PbLa7GaAl7O24 (P1) by HSEsol -> computed SOC-corrected band gap 1.79 eV, crystallographic density Dx 7.05 g/cm^3, ΔE vs. competing phases 34 meV atom⁻¹
ScCsS₂ (P3₁21) by DFT-r2SCAN -> incompressibility 29 GPa
Sn₄LaTe₂ (P3̄m1) by DFT-r2SCAN -> crystallographic density Dx 5.33 g/cm^3, ΔE vs. competing phases 82 meV atom⁻¹, E_coh 3.70 eV/atom, DOS(EF) 0.02 per eV per atom
Nb₂Sn₂O₇ (C2/c) by r2SCAN+rVV10 -> crystallographic density Dx 5.84 g/cm^3, E_coh 6.08 eV/atom
Fe₃V₁₇Sb₁₆ (P2/m), no spin by DFT-r2SCAN -> crystallographic density Dx 7.22 g/cm^3, E_coh 3.79 eV/atom, DOS(EF) 0.491 per eV per atom
Sr₅BaO₆ (C2/m) by DFT-r2SCAN -> shear modulus of elasticity 54 GPa, Young's modulus E 135 GPa
Al₂Ti₄ON (P3̄m1), (011̄1) slab by DFT-r2SCAN -> surface formation energy 1.92 J/m²
Zr₅Ge₃O (P6₃/mcm) by DFT-PBEsol -> mean atomic volume 16.9 Å³/atom
NbTaTi₂C₄ (P6₃mc) by DFT-r2SCAN -> shear modulus of elasticity 193 GPa, Young's modulus E 473 GPa
Ac4Be3O9 (I213) by DFT-HSE06 -> computed minimum vertical gap between the valence and conduction bands 5.37 eV, computed SOC-corrected band gap 5.23 eV
DyNi2P2 (I4/mmm) by DFT-r2SCAN -> incompressibility 160 GPa
SrMnO3 (Pm-3m) by DFT-r2SCAN -> ΔEf -2.59 eV/atom
Li3Ni2 (R-3m), (0001) surface by PET-MAD -> non-dissociative N₂ adsorption energy for structures optimised and evaluated with a machine-learning interatomic potential -0.71 eV
Be₂GeSiAs₄ (P2₁), hydrogen at an interstitial site by the study of a defect (r2SCAN+rVV10, against HSE06's band edges) -> E_f(defect) at EF = (EV + EC)/2 for the most favorable chemical potentials 1.82 eV
Tl₃AsTe₃ (P2₁3) by DFT-HSE06 -> computed minimum vertical gap between the valence and conduction bands 1.14 eV
MgHf3Zn2Al18 (Pmm2) by DFT-r2SCAN -> ΔE vs. competing phases 45 meV atom⁻¹, E_coh 3.88 eV/atom, DOS(EF) 0.32 per eV per atom